Computed values

- Ba2Ga3Sn (Pmm2): r2SCAN Im ε_inter at ħω = 0.5 eV 12, Im ε_inter at ħω = 0.75 eV 13, Im ε_inter at ħω = 1 eV 12, Im ε_inter at ħω = 1.25 eV 12, Im ε_inter at ħω = 1.5 eV 22, Im ε_inter at ħω = 2 eV 16
- tetragonal Na2U2SiO8F2 (I41/amd): r2SCAN electric field gradient V_zz at Na -1.36 ×10²¹ V/m², electric field gradient asymmetry η at the sodium nucleus 0.07, unsigned quadrupole coupling constant (QCC) of Na 3.42 MHz, highest pure quadrupole resonance frequency of sodium 1.71 MHz, electric field gradient V_zz at U 92.1 ×10²¹ V/m², electric field gradient asymmetry η at the uranium nucleus 0.26